DFT results

L12 Ir3Ti [Pm-3m, No. 221], copper-on-iridium substitution (Cu_Ir), substitution level 1/24
functional: r²SCAN
unit cell dimension a: 3.846 Å
doped-site bond distance d_avg, averaged over the 12 nearest neighbours: 2.716 Å
lattice volume change on a per-atom basis: -0.419 %

Cd4Hg3S6Se [R3m]
functional: HISS
computed largest energy gap near the Fermi level: 1.007 eV
computed occupied-unoccupied gap: 1.007 eV

Y2CoAl [P4/mmm], (110) surface, 7.2 Å film
functional: r²SCAN
specific surface energy: 1.36 J/m2

Pb7MgSe7S [Cm, No. 8]
functional: PET-OMAD-S (machine-learned potential)
heat of formation: -0.61 eV per atom